DFT results

crystal, symmetry, functional, shortest interatomic distance [Å]
FeTi2S2Se2, C2/m, PBEsol, 2.290